{"compound": "HfO2", "space_group": "Pca21", "system": "Si on Hf's site next to interstitial O, charge +1, spin 1/2, about C1 symmetry, nucleus: O with 1 O at 1.31 Å and 2 Hf at 2.25 to 2.26 Å, 1.31 Å from the atom with the most spin", "method": "r²SCAN on HSE06 geometries", "remark": "the electron may be partly the host's own; in a test radical the isotropic part was over 25% off the all-electron value", "¹⁷O A_iso [MHz]": -36.2, "¹⁷O dipolar hyperfine coupling T (A∥ = a_iso + 2T) [MHz]": -50.5}